Computed values

Q: What does HSE06 ΔSCF on r2SCAN+rVV10 geometries give for a Ti atom (in C6H18N3Ti; bonded to 3 N, and to O of the surface) of the adsorbed product of the step O-H* + Ti(NMe2)4 → O-Ti(NMe2)3* + HNMe2 on Si0.5Ge0.5(100) with Si–OH and Ge–H on every dimer, alternating sides along the dimer row (coverage 0.82 per nm²) (remark: not checked against measurements; one random arrangement of the alloy; the product may have lower forms; less sure, as electrons probably drifted into a level that the hole pulls down; less sure for a transition metal in a compound)?
A: The core-level Ti 2p3/2 binding-energy shift (relative to Ti bonded to 4 N in gaseous Ti(NMe2)4) is -0.43 eV.

Q: What does HSE06 ΔSCF on r2SCAN+rVV10 geometries give for a surface Ti atom (bonded to 5 O and H; 1.7 Å below the adsorbate-free surface's top heavy atom) beside intact adsorbed trisilylamine on hydroxylated anatase TiO2(001), with 4.7 terminal OH per nm² (coverage 0.78 per nm²) (remark: its lab check passed, but had no case like this; the real surface's full reconstruction is left out; less sure for a transition metal in a compound)?
A: The core-level Ti 2p3/2 binding-energy shift (relative to the substrate's own line) is -0.14 eV.